Task: estimate the DFT-r2SCAN result for the (100) surface of Pt2GeSi2 (P21/m) (11.9 Å film).
Answer: work function Φ 4.72 eV

Q: What does DFT-HSE06 give for InGa2Al5P8 (Pm)?
A: The calculated widest DOS gap near the Fermi level E_F is 2.269 eV and the calculated energy separation between the highest filled and lowest empty states is 2.269 eV.

Q: What does mTASK give for the (010) surface of Sc6O5 (C2/m) (9.4 Å film)?
A: The calculated band-gap energy is 0.00 eV.

Task: estimate the r²SCAN-L result for TiRh6Al5 (Cmmm).
Answer: electronic DOS in a window of about ±0.4 eV centered on the Fermi energy 0.495 states/eV per atom

Task: estimate the v2-sregTM result for neutral interstitial hydrogen in Sc8C2O (C2/m) (33-atom cell).
Answer: electronic DOS in a window of about ±0.4 eV centered on the Fermi energy 1.006 states/eV per atom

Q: What does DFT-r2SCAN give for TaNbVW (F-43m)?
A: The mean atomic volume is 16.3 Å³ per atom.

Q: What does DFT (LDA) give for CdGeO3 (R-3c) (remark: doubtful: it includes the strain energy of another functional's geometry)?
A: The formation enthalpy is -1.78 eV/atom.

Task: estimate the HSE12s result for Pd6CuGa5(001) (P2/m) (6.1 Å film).
Answer: electronic DOS in a window of about ±0.2 eV centered on the Fermi energy 0.375 states/eV per atom

Q: What does DFT-r2SCAN give for a neutral Ge vacancy (site 5 of 5) in Ge13Si (R3) (42-atom cell, Si-rich) (remark: doubtful)?
A: The formation energy E_f is 3.13 eV.

Task: estimate the DFT-PBEsol result for LaFe2Si(11-20) (R3m) (3.9 Å film).
Answer: work function Φ 3.99 eV

Q: What does DFT-r2SCAN give for a (101) slab of CdO (about 10 Å thick, with Zn for the outermost Cd)?
A: The CBM depth below vacuum is 4.74 eV.

Q: What does HISS give for inverse Heusler Fe2CoSi?
A: The electronic DOS in a window of about ±0.2 eV centered on the Fermi energy is 0.762 states/eV per atom, the spin polarisation of the electronic states near the Fermi level is -67.39 % and the largest atomic spin magnetic moment is 3.057 Bohr magnetons.